Simulation summary

| compound | system | functional | remark | ΔEB(Zr 3d) relative to ZrF4 vapor (solid referred to the Fermi level, vapor to the vacuum level) [eV] |
|---|---|---|---|---|
| monoclinic ZrO2(010) between TiN(001) electrodes with 5.5 more O per nm² | Zr atom (bonded to 8 O at 2.10 to 2.53 Å; bonded to the added O; 2.9 Å into the monoclinic ZrO2(010) from the electrode's outer plane) at interstitial O (2.5 Å into the monoclinic ZrO2(010) from the electrode's outer plane) in a stack | PBEsol ΔSCF on r2SCAN geometries | atoms' shifts narrowly missed their lab check; one small model of the interface; includes a wider rearrangement of the stack; atoms move off their sites; a final state screened by an electron from the metal, up to 1 eV under the poorly screened one; the oxide's binding energies are probably too high | -8.79 |
| W(001)/o-Hf0.5Zr0.5O2/W(001) heterostructure with excess O at an areal density of 6.0 nm⁻² | Zr atom (bonded to 7 O at 2.06 to 2.28 Å; bonded to the added O; 2.7 Å into the orthorhombic Hf0.5Zr0.5O2 from the electrode's outer plane that the polarization points towards) at interstitial O (1.9 Å into the orthorhombic Hf0.5Zr0.5O2 from the electrode's outer plane that the polarization points towards) in a stack | LAK ΔSCF on r2SCAN geometries | atoms' shifts narrowly missed their lab check; one small model of the interface; the stack has a lower, rebuilt form; includes a wider rearrangement of the stack; a final state screened by an electron from the metal, up to 1 eV under the poorly screened one; the oxide's binding energies are probably too high | -9.20 |